Relaxed structures from a DFT study of interstitial O near the interface of SiO2 on Si0.5Ge0.5(001) strained to Si

They can include metastable forms and reference structures, such as a clean host or a free molecule. Learned potentials proposed many of the starting structures, and made any amorphous part.

A periodic cell (Ge44H6O70Si89, charge +2), relaxed in r2SCAN:
209
Lattice="10.8886 0 0 0 10.8886 0 0.5626 0.159 30.5215" pbc="T T T"
O 2.844 8.134 0.15
O 8.375 2.641 0.26
Si 4.392 4.122 0.613
Si 1.675 7.048 0.564
Si 3.913 9.302 0.613
Si 1.28 1.231 0.666
Si 7.486 7.322 0.725
Si 9.121 9.089 0.702
Si 7.274 1.521 0.756
Si 9.455 3.754 0.821
Si 2.798 5.369 1.87
Ge 0.118 8.21 1.942
Ge 5.613 8.204 1.926
Ge 5.707 2.775 2.049
Si 8.309 5.476 1.977
Si 2.776 10.861 1.983
Si 8.28 10.794 2.116
Ge 0.105 2.61 2.181
Ge 4.199 1.363 3.339
Ge 4.204 6.742 3.286
Si 1.53 4.061 3.387
Si 7.021 4.134 3.446
Ge 9.705 6.772 3.411
Si 1.477 9.525 3.401
Ge 9.62 1.242 3.545
Si 6.872 9.524 3.467
Si 2.875 8.15 4.737
Si 2.884 2.742 4.799
Ge 0.171 5.38 4.849
Ge 5.565 5.416 4.824
Si 8.301 8.167 4.801
Si 8.318 2.742 4.858
Ge 0.147 10.779 4.928
Ge 5.523 10.875 4.862
Ge 1.545 1.353 6.218
Ge 6.957 1.369 6.233
Si 9.667 4.046 6.245
Si 4.204 4.069 6.222
Ge 1.57 6.796 6.205
Ge 6.971 6.795 6.22
Si 4.151 9.486 6.206
Si 9.612 9.466 6.264
Si 8.309 5.383 7.633
Ge 0.157 8.151 7.649
Ge 5.57 8.183 7.643
Si 2.842 10.822 7.638
Ge 0.16 2.719 7.673
Ge 5.591 2.752 7.664
Si 2.887 5.413 7.65
Si 8.294 10.851 7.651
Ge 4.188 1.333 9.003
Si 1.563 4.065 9.033
Ge 9.658 6.751 9.027
Si 6.95 9.522 9.034
Ge 9.634 1.336 9.073
Si 6.987 4.076 9.063
Ge 4.204 6.797 9.088
Si 1.504 9.513 9.058
Si 2.9 2.725 10.436
Ge 11.065 5.375 10.449
Si 8.306 8.153 10.4
Ge 5.561 10.855 10.446
Si 8.307 2.739 10.501
Ge 5.619 5.397 10.506
Si 2.847 8.207 10.495
Ge 11.023 10.833 10.508
Ge 1.583 1.359 11.849
Si 9.578 9.467 11.833
Ge 6.911 1.358 11.87
Si 4.227 4.034 11.871
Si 9.698 4.067 11.867
Ge 1.529 6.774 11.875
Ge 7.029 6.81 11.883
Si 4.174 9.578 11.883
Ge 5.585 8.222 13.222
Si 8.205 10.78 13.217
Ge 11.091 2.72 13.266
Si 2.931 5.399 13.254
Si 8.408 5.421 13.289
Ge 10.942 8.121 13.254
Ge 5.547 2.712 13.38
Si 2.875 10.92 13.357
Ge 9.645 1.222 14.485
Si 1.496 9.441 14.55
Si 7.097 4.04 14.622
Ge 4.256 6.839 14.645
Si 1.592 4.101 14.65
Si 6.857 9.539 14.722
Ge 9.638 6.8 14.843
Ge 4.162 1.395 14.936
Si 8.457 2.661 15.932
Si 10.966 10.708 15.866
Ge 5.929 5.577 15.954
Si 2.98 8.377 15.962
Ge 0.336 5.428 16.147
Si 8.167 8.241 16.156
Si 2.974 3.069 16.29
Ge 5.608 10.867 16.305
O 1.059 0.914 16.597
Si 10.095 3.659 17.253
Si 4.382 4.603 17.327
Si 1.933 6.818 17.338
Si 7.383 1.208 17.401
Si 9.435 9.752 17.384
Si 0.773 2.018 17.756
O 2.254 2.715 17.757
Ge 6.871 6.989 17.763
O 8.462 10.964 17.929
O 3.523 6.061 17.977
Si 4.307 10.146 18.201
H 3.041 10.899 18.192
H 9.573 4.052 18.572
O 6.917 2.106 18.674
O 5.1 4.04 18.667
O 1.159 7.218 18.714
Si 4.688 7.202 18.714
O 3.922 8.612 18.7
O 10.046 8.966 18.68
O 11.225 1.208 19.072
O 5.282 10.657 19.417
Si 6.376 3.399 19.459
O 9.603 6.451 19.469
Si 10.676 7.687 19.46
O 7.582 4.478 19.617
Si 8.035 6.042 19.729
O 4.866 6.733 20.244
Si 10.923 1.276 20.66
O 5.838 2.952 20.892
O 11.073 8.173 20.943
O 9.326 1.229 20.964
Si 5.485 10.539 21.022
O 0.672 2.659 21.169
O 7.748 6.466 21.274
O 0.69 10.819 21.293
O 7.043 10.78 21.345
O 3.263 3.025 21.528
O 4.993 9.086 21.519
Si 4.649 7.527 21.666
O 4.599 0.777 21.758
Si 4.692 2.386 21.883
O 1.608 5.025 21.927
Si 10.903 9.475 21.905
Si 8.484 0.243 21.953
Si 1.781 3.399 22.079
O 3.102 7.304 22.072
O 9.314 9.746 22.092
O 5.639 6.854 22.743
Si 7.136 6.235 22.77
Si 2.35 6.111 22.874
O 7.092 4.662 23.184
O 0.704 9.19 23.32
O 8.373 0.955 23.392
O 5.186 2.767 23.366
O 1.513 2.868 23.576
O 3.494 5.276 23.658
O 7.979 7.063 23.867
O 1.356 6.742 23.967
Si 6.269 3.656 24.171
H 2.023 3.227 24.311
Si 0.75 8.13 24.53
Si 8.019 1.236 24.936
O 7.214 2.643 25.001
O 10.18 7.804 25.09
O 5.447 4.568 25.229
Si 3.949 5.164 25.197
Si 8.691 7.274 25.302
O 7.145 10.852 25.469
O 1.618 8.758 25.718
O 9.369 1.441 25.821
O 2.842 4.144 25.823
O 3.944 6.606 25.909
O 8.708 5.831 26.055
O 7.97 8.408 26.208
O 5.442 8.824 26.204
Si 6.872 9.572 26.431
O 0.791 2.645 26.603
H 2.948 10.727 26.573
Si 10.164 2.195 27.011
Si 4.554 7.68 26.953
Si 2.251 9.51 26.996
Si 2.057 3.521 27.088
O 9.376 3.565 27.409
Si 8.97 5.138 27.49
O 3.317 8.456 27.66
O 3.104 2.577 27.88
O 5.249 4.155 27.928
O 1.623 4.747 28.042
O 5.46 6.835 28.016
O 6.906 10.154 27.952
O 1.093 9.918 28.062
O 10.298 1.125 28.238
O 10.17 5.977 28.225
O 5.4 1.456 28.254
O 7.609 5.262 28.354
Si 4.563 2.809 28.524
Si 6.027 5.43 28.585
Si 6.154 0.228 28.997
Si 0.596 5.485 29.033
Si 10.987 10.761 29.01
O 9.888 9.742 29.659
O 1.417 6.677 29.769
H 7.748 7.235 29.821
O 5.077 10.224 29.827
O 7.24 0.893 29.992
O 4.436 3.099 30.122
O 10.96 4.413 30.122
H 2.444 2.31 30.23
O 5.749 5.375 30.199
O 0.878 0.39 30.335

A periodic cell (Ge44H6O70Si89, charge +1, net moment 1 μB), relaxed in r2SCAN:
209
Lattice="10.8886 0 0 0 10.8886 0 0.5626 0.159 30.5215" pbc="T T T"
O 2.878 8.156 0.156
O 8.392 2.66 0.254
Si 4.41 4.123 0.625
Si 1.715 7.071 0.589
Si 3.958 9.315 0.622
Si 1.332 1.211 0.692
Si 7.301 1.526 0.747
Si 7.507 7.331 0.744
Si 9.149 9.082 0.73
Si 9.471 3.763 0.841
Si 2.815 5.378 1.873
Ge 5.633 8.211 1.939
Ge 5.73 2.777 2.044
Si 8.322 5.483 1.987
Ge 0.144 8.216 1.959
Si 2.832 10.875 2.003
Si 8.293 10.804 2.111
Ge 0.118 2.599 2.176
Ge 4.21 6.757 3.298
Ge 4.225 1.384 3.358
Si 1.533 4.069 3.382
Ge 9.713 6.785 3.42
Si 1.492 9.549 3.409
Si 7.022 4.15 3.454
Si 6.882 9.544 3.471
Ge 9.62 1.253 3.554
Si 2.872 8.169 4.737
Si 2.886 2.76 4.791
Ge 0.17 5.385 4.843
Ge 5.56 5.429 4.827
Si 8.305 8.185 4.795
Si 8.316 2.758 4.854
Ge 0.147 10.796 4.928
Ge 5.534 10.889 4.867
Ge 1.537 1.381 6.214
Ge 6.952 1.393 6.239
Si 4.189 4.089 6.226
Si 9.656 4.068 6.245
Ge 1.558 6.814 6.2
Ge 6.964 6.823 6.215
Si 4.144 9.511 6.203
Si 9.604 9.485 6.265
Si 2.86 5.428 7.641
Si 8.291 5.409 7.619
Ge 5.555 8.211 7.627
Ge 11.028 8.165 7.64
Si 2.828 10.853 7.625
Si 8.278 10.87 7.645
Ge 0.145 2.743 7.663
Ge 5.572 2.774 7.656
Ge 4.157 1.369 9.004
Si 1.527 4.092 9.04
Ge 9.63 6.775 9.024
Si 1.492 9.534 9.037
Si 6.917 9.558 9.033
Ge 9.614 1.361 9.06
Si 6.966 4.103 9.051
Ge 4.184 6.817 9.057
Si 2.862 2.757 10.441
Si 8.263 8.178 10.378
Ge 5.526 10.904 10.444
Si 8.282 2.767 10.478
Ge 5.585 5.426 10.475
Ge 11.013 5.393 10.454
Si 2.83 8.219 10.457
Ge 11.004 10.853 10.473
Ge 1.531 1.379 11.843
Ge 1.507 6.798 11.844
Si 9.545 9.503 11.787
Ge 6.874 1.425 11.867
Si 4.192 4.082 11.859
Si 9.636 4.086 11.882
Ge 6.982 6.832 11.861
Si 4.141 9.591 11.851
Si 2.882 5.426 13.249
Ge 10.889 8.135 13.179
Ge 5.561 8.263 13.197
Si 8.176 10.822 13.162
Ge 11.037 2.741 13.269
Si 8.313 5.438 13.292
Si 2.835 10.918 13.316
Ge 5.527 2.812 13.384
Ge 9.542 1.277 14.488
Si 1.375 9.486 14.493
Si 1.566 4.091 14.646
Ge 4.235 6.87 14.606
Si 6.981 4.183 14.748
Si 6.886 9.558 14.669
Ge 4.146 1.406 14.836
Ge 9.609 6.805 14.764
Si 10.881 10.763 15.846
Si 2.717 8.201 15.863
Si 8.339 2.696 15.971
Ge 11.112 5.415 16.081
Ge 5.779 5.75 16.132
Si 8.242 8.273 16.091
Si 2.995 3.021 16.227
Ge 5.598 10.882 16.198
O 0.987 0.994 16.506
Si 10.039 3.664 17.249
Si 3.755 9.759 17.215
Si 7.283 1.201 17.427
Si 4.202 4.634 17.372
Si 1.809 6.634 17.37
Si 9.413 9.793 17.383
H 2.863 10.86 17.63
Si 0.753 2.051 17.715
O 2.257 2.684 17.706
Ge 6.939 7.204 17.785
O 3.044 5.689 17.891
O 8.387 10.972 17.916
H 9.604 4.079 18.591
O 4.027 8.855 18.558
O 6.764 2.041 18.723
O 4.982 4.012 18.656
O 1.073 7.252 18.675
O 9.961 8.994 18.705
O 11.194 1.216 19.025
Si 5.463 8.446 19.167
Si 6.298 3.439 19.399
O 7.529 4.503 19.408
Si 10.623 7.704 19.448
O 9.582 6.448 19.494
Si 8.004 6.044 19.687
O 6.058 9.815 19.847
O 5.163 7.367 20.348
Si 10.958 1.278 20.626
O 5.863 3.146 20.908
O 11.074 8.172 20.925
O 9.376 1.247 21.027
O 0.732 2.658 21.111
O 0.73 10.816 21.249
O 4.693 0.801 21.309
O 7.736 6.304 21.278
Si 5.714 10.44 21.316
O 3.297 2.976 21.567
Si 4.757 2.355 21.777
O 7.085 0.12 21.924
O 1.67 5.022 21.887
Si 4.76 7.666 21.892
Si 10.957 9.471 21.881
Si 1.812 3.394 22.056
O 3.205 7.285 22.098
O 9.374 9.75 22.115
Si 8.655 0.312 22.151
O 5.046 9.239 22.186
Si 7.17 6.103 22.79
O 5.687 6.752 22.843
Si 2.415 6.09 22.852
O 7.105 4.536 23.218
O 5.28 2.532 23.3
O 0.785 9.178 23.285
O 1.469 2.888 23.549
O 8.849 0.981 23.602
O 3.522 5.21 23.642
O 1.414 6.725 23.944
O 8.059 6.927 23.858
Si 6.28 3.486 24.15
H 1.945 3.253 24.303
Si 0.797 8.114 24.494
Si 8.155 1.183 25.039
O 7.257 2.528 25.007
O 10.218 7.795 25.039
O 5.406 4.355 25.203
Si 3.976 5.092 25.177
Si 8.755 7.208 25.287
O 7.257 10.76 25.418
O 1.642 8.746 25.699
O 2.805 4.167 25.827
O 4.067 6.543 25.869
O 9.358 1.397 26.096
O 8.816 5.783 26.074
O 7.999 8.32 26.2
O 5.485 8.799 26.195
Si 6.932 9.518 26.415
H 2.997 10.69 26.576
O 0.814 2.648 26.664
Si 4.603 7.641 26.93
Si 2.283 9.476 26.984
Si 2.084 3.532 27.12
Si 10.22 2.206 27.183
Si 9.035 5.157 27.546
O 9.441 3.584 27.553
O 3.34 8.395 27.616
O 3.165 2.59 27.863
O 5.327 4.147 27.938
O 6.949 10.146 27.921
O 5.493 6.828 28.026
O 1.667 4.748 28.093
O 1.13 9.897 28.053
O 5.44 1.448 28.254
O 10.227 6.021 28.258
O 10.44 1.173 28.422
O 7.659 5.309 28.376
Si 4.616 2.809 28.527
Si 6.073 5.434 28.608
Si 6.204 0.216 28.984
Si 0.643 5.51 29.073
Si 11.08 10.72 29.077
O 9.943 9.721 29.682
O 1.467 6.708 29.782
H 7.76 7.265 29.838
O 5.132 10.213 29.821
O 7.293 0.892 29.968
O 4.456 3.106 30.119
H 2.43 2.28 30.204
O 10.99 4.45 30.16
O 5.78 5.374 30.214
O 1.016 0.249 30.407

A periodic cell (Ge44H6O70Si89), relaxed in r2SCAN:
209
Lattice="10.8886 0 0 0 10.8886 0 0.5626 0.159 30.5215" pbc="T T T"
O 2.871 8.155 0.139
O 8.384 2.664 0.253
Si 4.402 4.142 0.63
Si 1.7 7.08 0.592
Si 3.942 9.317 0.629
Si 1.323 1.234 0.708
Si 9.145 9.098 0.749
Si 7.288 1.538 0.763
Si 9.453 3.777 0.844
Si 7.506 7.345 0.762
Si 2.807 5.391 1.872
Ge 5.626 8.226 1.946
Ge 5.724 2.795 2.048
Si 8.317 5.492 1.998
Ge 0.145 8.227 1.966
Si 2.816 10.875 2.005
Si 8.284 10.817 2.119
Ge 0.11 2.627 2.179
Ge 4.21 6.762 3.31
Ge 4.222 1.387 3.362
Si 1.537 4.08 3.398
Ge 9.717 6.789 3.431
Si 1.495 9.551 3.433
Si 7.024 4.157 3.474
Si 6.883 9.551 3.487
Ge 9.623 1.262 3.563
Si 2.881 8.175 4.746
Si 2.893 2.765 4.793
Ge 5.561 5.433 4.835
Si 8.311 8.191 4.798
Si 8.325 2.764 4.858
Ge 0.176 5.395 4.854
Ge 0.15 10.807 4.933
Ge 5.536 10.897 4.873
Ge 1.551 1.384 6.228
Si 4.198 4.085 6.241
Ge 1.573 6.817 6.218
Ge 6.978 6.825 6.226
Si 4.159 9.511 6.223
Ge 6.966 1.395 6.252
Si 9.668 4.068 6.262
Si 9.616 9.485 6.277
Si 2.874 5.425 7.647
Si 8.305 5.41 7.624
Ge 0.154 8.171 7.647
Ge 5.582 8.215 7.637
Si 2.842 10.856 7.631
Si 8.294 10.868 7.648
Ge 0.165 2.746 7.671
Ge 5.588 2.775 7.662
Ge 4.18 1.363 9.02
Ge 9.653 6.769 9.037
Ge 9.638 1.353 9.07
Si 1.551 4.087 9.061
Si 6.987 4.099 9.064
Ge 4.21 6.811 9.065
Si 1.515 9.532 9.052
Si 6.952 9.553 9.058
Si 8.305 8.176 10.4
Ge 5.551 10.896 10.449
Si 2.891 2.753 10.456
Si 8.309 2.76 10.476
Ge 5.607 5.421 10.48
Ge 11.038 5.39 10.461
Si 2.861 8.214 10.456
Ge 11.03 10.85 10.482
Si 9.601 9.49 11.822
Ge 1.566 1.364 11.863
Ge 6.909 1.411 11.873
Si 4.224 4.08 11.882
Si 9.668 4.071 11.889
Ge 1.546 6.789 11.852
Ge 7.011 6.82 11.873
Si 4.174 9.578 11.864
Ge 10.971 8.133 13.215
Ge 5.593 8.254 13.206
Si 8.211 10.811 13.167
Ge 11.071 2.732 13.273
Si 2.914 5.427 13.27
Si 8.348 5.423 13.29
Si 2.873 10.897 13.332
Ge 5.562 2.796 13.386
Ge 9.588 1.254 14.495
Ge 4.276 6.871 14.642
Si 1.466 9.461 14.57
Si 1.598 4.08 14.661
Si 7.026 4.152 14.745
Si 6.921 9.546 14.678
Ge 4.179 1.393 14.845
Ge 9.655 6.79 14.756
Si 10.931 10.746 15.855
Si 8.381 2.67 15.973
Si 2.809 8.193 15.993
Ge 11.138 5.4 16.092
Ge 5.827 5.714 16.123
Si 8.292 8.25 16.077
Si 3.025 2.997 16.23
Ge 5.62 10.872 16.202
O 1.038 0.981 16.503
Si 10.078 3.639 17.253
Si 7.325 1.168 17.422
Si 4.242 4.605 17.36
Si 1.841 6.588 17.399
Si 3.989 9.592 17.424
Si 9.459 9.766 17.379
Si 0.797 2.028 17.711
O 2.298 2.667 17.724
Ge 6.989 7.169 17.764
O 3.082 5.643 17.912
O 8.423 10.934 17.924
O 2.936 10.569 18.25
O 5.027 3.974 18.642
H 9.641 4.04 18.6
O 6.816 2.006 18.733
O 1.127 7.201 18.727
O 10.009 8.96 18.702
Si 5.391 8.519 18.9
H 3.286 0.187 18.991
O 11.2 1.206 19.021
Si 6.338 3.406 19.389
O 7.563 4.475 19.434
O 9.618 6.417 19.497
Si 10.658 7.673 19.455
Si 8.036 6.026 19.663
O 5.967 9.837 19.735
O 4.836 7.496 20.069
Si 10.928 1.248 20.61
O 5.867 3.112 20.892
O 11.073 8.147 20.945
O 9.342 1.197 20.991
O 0.687 2.621 21.135
O 4.659 0.79 21.241
O 7.748 6.329 21.248
Si 5.666 10.409 21.225
O 0.715 10.797 21.242
O 3.271 2.965 21.505
Si 4.73 2.341 21.732
Si 4.602 7.668 21.667
O 1.612 4.98 21.883
Si 10.95 9.456 21.886
O 7.05 10.92 21.856
Si 1.792 3.359 22.045
O 3.07 7.276 21.997
Si 8.611 0.269 22.114
O 4.954 9.208 22.059
O 9.365 9.725 22.125
O 5.548 6.688 22.527
Si 7.043 6.105 22.696
Si 2.347 6.082 22.814
O 7.004 4.542 23.143
O 5.224 2.506 23.268
O 0.794 9.187 23.292
O 1.516 2.835 23.546
O 8.765 0.972 23.553
O 3.481 5.245 23.612
O 1.35 6.705 23.916
O 7.759 6.949 23.878
Si 6.217 3.487 24.102
H 1.963 3.24 24.296
Si 0.69 8.076 24.457
O 10.05 7.761 24.793
Si 8.113 1.204 25.006
O 7.218 2.552 24.956
Si 3.93 5.114 25.149
O 5.346 4.35 25.16
Si 8.616 7.212 25.224
O 7.217 10.79 25.419
O 2.755 4.203 25.808
O 4.057 6.568 25.829
O 1.413 8.622 25.776
O 9.339 1.437 26.032
O 8.759 5.806 26.031
O 7.968 8.351 26.188
O 5.452 8.829 26.201
Si 6.899 9.548 26.421
H 2.852 10.612 26.389
O 0.786 2.673 26.665
Si 4.565 7.661 26.914
Si 2.172 9.438 26.946
Si 2.06 3.558 27.116
Si 10.182 2.228 27.154
O 9.393 3.607 27.505
Si 9.003 5.186 27.508
O 3.278 8.4 27.566
O 3.157 2.618 27.836
O 5.321 4.163 27.919
O 6.931 10.171 27.923
O 5.443 6.843 28.014
O 1.653 4.769 28.094
O 1.106 9.939 28.06
O 10.217 6.035 28.201
O 5.418 1.461 28.252
O 7.635 5.357 28.346
O 10.375 1.179 28.381
Si 4.604 2.83 28.52
Si 6.049 5.457 28.599
Si 6.182 0.234 28.998
Si 0.612 5.531 29.063
Si 11.039 10.755 29.079
O 9.924 9.742 29.692
O 1.432 6.724 29.783
O 5.114 10.22 29.82
H 7.765 7.279 29.852
O 7.271 0.912 29.974
O 4.449 3.133 30.106
O 10.934 4.468 30.13
H 2.452 2.295 30.228
O 5.767 5.392 30.202
O 0.975 0.32 30.39

A periodic cell (Ge44H6O70Si89, charge -2), relaxed in r2SCAN:
209
Lattice="10.8886 0 0 0 10.8886 0 0.5626 0.159 30.5215" pbc="T T T"
O 2.87 8.134 0.141
O 8.387 2.651 0.263
Si 1.701 7.062 0.612
Si 3.932 9.299 0.648
Si 1.296 1.21 0.706
Si 4.372 4.115 0.653
Si 9.133 9.07 0.734
Si 7.282 1.536 0.78
Si 7.493 7.322 0.755
Si 9.46 3.752 0.874
Si 2.791 5.368 1.887
Ge 5.619 8.201 1.947
Si 8.309 5.472 1.993
Ge 0.131 8.205 1.962
Si 2.794 10.852 2.004
Ge 5.706 2.769 2.054
Si 8.276 10.792 2.104
Ge 0.11 2.597 2.201
Ge 4.202 6.737 3.308
Ge 4.207 1.355 3.362
Si 1.529 4.058 3.411
Ge 9.708 6.766 3.427
Si 1.479 9.524 3.431
Si 7.014 4.133 3.464
Si 6.879 9.53 3.48
Ge 9.613 1.223 3.56
Si 2.869 8.146 4.738
Si 2.885 2.737 4.792
Si 8.313 2.733 4.843
Ge 5.551 5.403 4.821
Si 8.303 8.168 4.788
Ge 0.164 5.373 4.856
Ge 0.138 10.775 4.93
Ge 5.528 10.867 4.87
Ge 1.542 1.353 6.214
Ge 6.959 1.37 6.244
Si 9.654 4.035 6.247
Si 4.194 4.057 6.231
Ge 1.565 6.794 6.216
Ge 6.968 6.791 6.198
Si 4.152 9.472 6.212
Si 9.608 9.454 6.271
Si 2.872 5.395 7.635
Si 8.286 5.381 7.594
Ge 0.144 8.145 7.644
Ge 5.577 8.165 7.616
Si 2.832 10.82 7.608
Si 8.289 10.839 7.637
Ge 0.153 2.713 7.65
Ge 5.582 2.75 7.652
Ge 4.173 1.322 8.985
Si 1.543 4.05 9.033
Ge 9.626 6.737 9.005
Si 1.509 9.509 9.044
Si 6.953 9.499 9.023
Ge 9.636 1.323 9.059
Si 6.981 4.081 9.05
Ge 4.208 6.773 9.057
Si 2.882 2.706 10.419
Ge 11.014 5.356 10.406
Si 8.311 8.149 10.391
Si 2.858 8.183 10.436
Ge 5.534 10.823 10.386
Si 8.301 2.734 10.452
Ge 5.606 5.39 10.485
Ge 11.031 10.831 10.48
Ge 6.905 1.32 11.778
Si 4.213 4.006 11.848
Ge 1.515 6.75 11.782
Si 9.628 9.45 11.822
Si 4.168 9.55 11.849
Ge 1.584 1.334 11.866
Si 9.673 4.045 11.859
Ge 7.005 6.817 11.869
Si 8.211 10.783 13.126
Si 2.868 5.379 13.169
Ge 11.044 8.125 13.214
Ge 5.571 8.245 13.211
Ge 5.531 2.624 13.289
Ge 11.089 2.722 13.256
Si 8.359 5.406 13.251
Si 2.857 10.836 13.351
Ge 9.618 1.214 14.449
Si 6.985 4.009 14.531
Ge 4.105 6.879 14.522
Si 1.597 4.09 14.657
Ge 9.662 6.822 14.705
Si 1.567 9.363 14.673
Si 6.902 9.589 14.67
Ge 4.149 1.319 14.894
Ge 5.679 5.543 15.701
Si 10.912 10.662 15.826
Si 8.434 2.712 15.861
Si 8.191 8.206 16.008
Ge 11.181 5.486 16.071
Si 3.115 8.334 16.143
Si 3.012 2.979 16.25
Ge 5.694 10.927 16.294
O 0.977 0.874 16.588
Si 10.056 3.723 17.182
Ge 7.311 6.365 17.19
Si 4.283 4.608 17.28
Si 1.943 6.693 17.336
Si 9.37 9.735 17.334
Si 7.427 1.331 17.422
Si 0.721 2.037 17.687
O 2.242 2.626 17.704
O 3.108 5.629 17.828
O 8.463 0.121 17.9
Si 4.946 9.657 18.184
H 9.507 4.084 18.508
O 5.161 4.118 18.573
O 10.03 8.989 18.647
H 3.525 9.839 18.6
O 7.117 2.338 18.699
O 1.147 7.213 18.685
Si 5.967 7.562 18.753
O 11.159 1.271 19.047
Si 6.424 3.608 19.44
Si 10.71 7.741 19.431
O 5.726 10.568 19.409
O 9.655 6.516 19.635
O 7.456 4.823 19.821
O 4.8 7.024 19.845
O 7.249 7.601 19.872
Si 8.149 6.272 20.198
Si 10.901 1.344 20.625
O 5.825 3.059 20.843
O 11.176 8.293 20.896
O 9.318 1.278 21.008
Si 5.599 10.527 21.003
O 0.648 2.73 21.135
O 0.71 10.93 21.313
Si 4.729 7.518 21.381
O 4.577 0.785 21.523
O 3.256 3.029 21.526
O 5.052 9.097 21.541
O 7.034 10.875 21.664
Si 4.703 2.374 21.765
O 8.295 6.233 21.827
O 1.636 5.05 21.894
O 3.213 7.255 21.92
Si 10.96 9.551 21.876
Si 8.547 0.29 22.042
Si 1.775 3.428 22.039
O 9.368 9.783 22.104
O 5.724 6.665 22.348
Si 2.432 6.144 22.772
Si 7.127 6.124 22.924
O 5.191 2.606 23.3
O 0.746 9.257 23.319
O 7.018 4.569 23.383
O 8.591 0.988 23.506
O 1.475 2.91 23.544
O 3.536 5.299 23.622
O 1.447 6.804 23.87
Si 6.167 3.489 24.223
O 7.513 7.027 24.221
H 1.926 3.323 24.287
Si 0.666 8.096 24.428
O 10.027 7.686 24.72
Si 8.062 1.186 25.003
O 7.117 2.496 25.079
Si 3.894 5.134 25.172
O 5.267 4.313 25.291
Si 8.63 7.236 25.357
O 7.249 10.739 25.466
O 2.668 4.258 25.794
O 1.321 8.605 25.81
O 4.037 6.578 25.87
O 9.339 1.451 25.972
O 8.822 5.809 26.116
O 5.548 8.766 26.244
H 2.79 10.607 26.313
O 8.124 8.394 26.388
Si 6.966 9.527 26.501
O 0.762 2.662 26.67
Si 4.58 7.659 26.939
Si 2.146 9.438 26.921
Si 10.156 2.205 27.135
Si 2.027 3.565 27.102
O 9.375 3.576 27.544
O 3.296 8.449 27.538
Si 8.999 5.157 27.578
O 3.145 2.632 27.799
O 5.31 4.154 27.959
O 6.931 10.185 27.982
O 1.628 4.757 28.104
O 5.412 6.83 28.069
O 1.129 9.95 28.078
O 10.333 1.133 28.344
O 5.372 1.45 28.269
O 10.188 6.001 28.312
O 7.613 5.333 28.381
Si 4.571 2.827 28.53
Si 6.03 5.444 28.641
Si 6.154 0.244 29.03
Si 0.617 5.5 29.113
Si 11.014 10.734 29.073
O 9.911 9.699 29.667
O 1.446 6.704 29.795
H 7.747 7.264 29.846
O 5.093 10.221 29.844
O 7.242 0.943 29.984
O 4.395 3.128 30.114
H 2.419 2.243 30.198
O 10.989 4.418 30.181
O 5.753 5.37 30.241
O 0.901 0.321 30.403
